Computed values

r2SCAN meta-GGA gives RuS3O9 in #9 an enthalpy of formation of -1.09 eV atom⁻¹.
r2SCAN meta-GGA gives Sr2Rh3IrGa4 in #115 a spectral reflectance R(λ) at 450 nm of 55 %, a spectral reflectance R(λ) at 550 nm of 59 %, a spectral reflectance R(λ) at 633 nm of 63 % and a spectral reflectance R(λ) at 650 nm of 63 %.
HSE06 hybrid DFT predicts that RbKCoCl4 in #11 has a magnitude of the largest Co magnetic moment within atomic spheres of 2.58 μB.
r2SCAN meta-GGA gives Fr2Li2GeO4 in P-1 an electron effective mass for density of states calculations of 0.34 m0, an effective density of states in the conduction band at 300 K of 5e+18 cm^-3, an energy offset of the second conduction band from the first of 1.57 eV, an effective hole mass of 5.0 m0, a mh* (DOS) of 5.3 m0 and an effective density of states in the valence band at 300 K of 3e+20 cm^-3.
r2SCAN meta-GGA gives Pd3VS4 in #215 a real part of the dielectric function at 633 nm of 2.8 and an imaginary part of the dielectric constant at a wavelength of 633 nm of 7.6.
r2SCAN meta-GGA gives Na4AgPd3O8 in #12 a V/N of 11.9 Å³/atom.
r2SCAN meta-GGA predicts that La2Pd2GeSb in #187 has an average net Bader charge per La atom of 1.63 e, an average net Bader charge per Pd atom of -0.88 e, an average net Bader charge per Ge atom of -0.84 e and an average net Bader charge per Sb atom of -0.66 e.
r2SCAN meta-GGA predicts that Ba2Pd2Au in #71 has an orbital-resolved DOS at EF for Ba 5d (eV⁻¹ per Ba atom) of 0.55, an orbital-resolved DOS at EF for Pd 4d (eV⁻¹ per Pd atom) of 0.14 and an orbital-resolved DOS at EF for Au 5d (eV⁻¹ per Au atom) of 0.055.
r2SCAN+rVV10 gives Ruddlesden-Popper Ba3Zr2S7 in #136 an average net Bader charge per Ba atom of 1.53 e, an average net Bader charge per Zr atom of 2.20 e and an average net Bader charge per S atom of -1.28 e.
r2SCAN meta-GGA predicts that Ti5Zn2Ga5 in #12 has a real part of the dielectric function at 633 nm of 2.9 and an imaginary part of the dielectric constant at a wavelength of 633 nm of 21.
r2SCAN+U gives pyroxmangite (MnSiO3) an average QTAIM atomic volume of Mn of 10.5 Å^3, an average QTAIM atomic volume of Si of 2.8 Å^3 and an average QTAIM atomic volume of O of 14.9 Å^3.
r2SCAN + spin-orbit coupling predicts that Co4SnSe8 in F-43m has a r2SCAN+SOC band gap of 0.41 eV.